Calculated properties

the reaction CH2CHCCH* → CHCHCCH* + H* on Ir(100)
functional: rev-vdW-DF2
remark: not checked against measurements
reaction energy with each species adsorbed separately: -0.31 eV

AlN(0001) with H background coverage around the reaction site, reaction C2H5* + H* → C2H6(g) (recombinative desorption) at two neighbouring top atoms (Al-C2H5 and Al-H), H on three top atoms in four, 1.00 nm² cell
functional: ωB97M-V//r2SCAN+rVV10
remark: not checked against measurements
reaction energy ΔEr to the isolated products: 3.16 eV

the reaction SiHN(CH3)2* → N(CH3)2* + SiH* on Co/Si-terminated CoSi2(110)
functional: optB88-vdW//rev-vdW-DF2
remark: not checked against measurements
reaction energy with each species adsorbed separately: -0.49 eV

CH3CHCH* → CH3CCH* + H* on the Al-terminated D0₂₃ ZrAl3(110) surface
functional: RPBE//rev-vdW-DF2
remark: not checked against measurements
reaction energy with each species adsorbed separately: 0.28 eV

bare α-Al2O3(1-102) slab, etch step (*F)2(*O)(*OH)2AlF → the surface without it + AlF3(g) (AlF3 leaving; once the site has reacted with 3 HF), 1.22 nm² cell
functional: RPBE//r2SCAN+rVV10
remark: not checked against measurements; it's only for a move to another site; other bonds change too
energy of reaction to the adsorbed products, before desorption: 0.20 eV

reaction Al(CH3)2(Cp)* → Al(CH3)(Cp)* + CH3* on Al/Ru-terminated RuAl(110)
functional: r2SCAN+rVV10//rev-vdW-DF2
remark: this method puts whole depositions too far uphill; an adsorbate's ring lies on the surface, and has nearly left its metal; the slab's lower magnetic state isn't used
reaction energy with each species adsorbed separately: -0.02 eV

the reaction Cu(C2H5)* → Cu* + C2H5* on Al/Cu-terminated θ-CuAl2(101)
functional: rev-vdW-DF2
remark: this method puts whole depositions too far uphill
reaction energy with each species adsorbed separately: -0.26 eV

OH/NH-terminated β-Si3N4(0001) (6.0 OH/nm², 6.0 NH/nm²), etch step (*N)2Si(OH)2 + H2O(g) → (*N)Si(OH)3 + *NH (H2O breaking the Si-N back bond; once the site has reacted with 1 H2O; the site also has a dative bond to *NH2), 1.50 nm² cell
functional: RPBE//r2SCAN+rVV10
remark: not checked against measurements; other bonds change too; the surface is metastable, as it has a lower form
net energy change from non-interacting reactants to product at the preferred site among those tested: -1.88 eV

MgO(100) (clean surface), etch step CCl4(g) → CCl3 (on 2 Mg) + Cl (on 2 Mg), where the CCl3 is held only through its Cl, with no bond from its C to the surface (CCl4 breaking its C-Cl bond), 1.41 nm² cell
functional: r2SCAN+rVV10
remark: not checked against measurements; a far lower form of the product probably exists
ΔE (separated reactants → product): 0.83 eV

RhO–cyclooctadiene bond scission, RhO(cod)* → RhO* + cod*, on the (100) surface of rhodium, cod: 1,5-cyclooctadiene
functional: rev-vdW-DF2
remark: this method puts whole depositions too far uphill
reaction energy with each species adsorbed separately: 0.45 eV

amorphous phase of Ta2O5, reaction Ta-O + H2S → Ta-SH + H-O of one molecule with one Ta-O bond, at one 2.02 Å bond picked as typical, with the attacked Ta bonded to 6 O, and the leaving O to 2 Ta at an angle of 167° to the bond
functional: r2SCAN on r2SCAN+rVV10 geometries
remark: the same calculation in r2SCAN+rVV10 missed its lab check on reaction energies; a learned potential made the glass; other bonds change too; the search is unsure in glasses with a metal; the attacked bond doesn't fully break
reaction energy relative to the gas-phase molecule and the pristine glass (negative = exothermic): 1.35 eV

adsorbate-free amorphous InGaZnO4, etch step (*Br)(*OH)GaBr2 → the surface without it + GaBr3(g) (GaBr3 leaving; once the site has reacted with 3 HBr), at the Ga that starts bonded to O at 1.93, Br at 2.28, Br at 2.28 and Br at 2.39 Å, whose 1.93 Å bond breaks, 1.16 nm² cell
functional: rev-vdW-DF2//r2SCAN+rVV10
remark: not checked against measurements; one patch of a glass that a learned potential made
energy of reaction to form the isolated products: 1.97 eV
desorption energy of the gas-phase product: 1.89 eV